Calculated properties

Task: estimate the DFT code (PBEsol) result for InP: InP with 2 C and 2 O added, and 1 In and 1 P removed, in charge state −2, structure c88443.
Answer: net change in energy since the start -0.23 eV

Q: What does VASP (PBEsol) give for ZnTe, doped with 10^17 cm⁻³ P, grown at 700 °C with anion share 0.4 (remark: in holes, at the solubility limit)?
A: The log10 doping limit (cm⁻³) is 19.78.